First-principles data

PBEsol on HSE06 geometries gives Cl on As's site in zinc-blende GaAs (F-43m) (charge +1, spin 1/2, about C3v symmetry, nucleus: As with 4 Ga at 2.45 Å, 6.16 Å from the atom with the most spin, mean of 3 alike) (remark: this charge is never the stable one; the isotropic part lacks core polarization; in a test radical the isotropic part was over 25% off the all-electron value) a ⁷⁵As isotropic hyperfine coupling constant a_iso of 87.9 MHz and an axial hyperfine interaction parameter b for ⁷⁵As (where A∥ = a + 2b) of 5.00 MHz.